Calculated properties

| Crystal | Symmetry | System | Functional | Volume [Å³ per atom] |
|---|---|---|---|---|
| lead diselenide | Pbcn | - | DFT (r2SCAN) | 31 |
| CdPbSn4Se6 | C2/m | - | DFT (PBEsol) | 26 |
| In3Ru | P42/mnm | - | PET-OMat-S+D3(BJ) (machine-learned potential) | 22 |
| Sn6Ge7Pb3 | Pm | - | PET-OMAD-S (machine-learned potential) | 30 |
| AlPtCoTi | P4222 | - | MS-PBEl | 14 |
| In2ZnGeO6 | R3 | -1.6% [0001] uniaxial strain | DFT (PBEsol) | 11 |
| Cr2Mo2C3 | C2/m | +1.5% [010] uniaxial strain | DFT (r2SCAN) | 11 |
| CoFeVSi | P4222 | - | DFT (PBEsol) | 11 |